Computed values

NaGa(TeO3)2 (Pbca); DFT (r2SCAN); formation energy per atom: -1.51 eV/atom
Y3ZrZn2 (P4/mmm); DFT (r2SCAN); formation energy per atom: -0.20 eV/atom
Ni25Si9 (P-3); DFT (r2SCAN); formation energy per atom: -0.44 eV/atom
Nb2Ru3In2 (R-3m); DFT (r2SCAN); formation energy per atom: -0.28 eV/atom
Ca2CrWO6 (P-1); r²SCAN+U; formation energy per atom: -2.77 eV/atom
CuNiO2 (P63/mmc); r²SCAN+U; formation energy per atom: -0.89 eV/atom
TaFeNi2 (P4/mmm); DFT (r2SCAN); formation energy per atom: -0.13 eV/atom
Rb3K3SrI8 (R-3m); r²SCAN+rVV10; formation energy per atom: -1.74 eV/atom
HfMoAl (Amm2); DFT (r2SCAN); formation energy per atom: -0.35 eV/atom
Co3Ta2S8 (Pbam); DFT (r2SCAN); formation energy per atom: -0.78 eV/atom
Sr2Pt4AlGe3 (P-4m2); DFT (r2SCAN); formation energy per atom: -0.91 eV/atom
Ba2AgAu6Ga (R-3m); DFT (r2SCAN); formation energy per atom: -0.51 eV/atom
KSrInBr6 (P-31c); r²SCAN+rVV10; formation energy per atom: -1.67 eV/atom
Ag3RuF8 (C222); DFT (r2SCAN); formation energy per atom: -1.54 eV/atom
MgWPt6 (P4/mmm); DFT (r2SCAN); formation energy per atom: -0.48 eV/atom
RbAcHgSe3 (P21/m); r²SCAN+rVV10; formation energy per atom: -1.46 eV/atom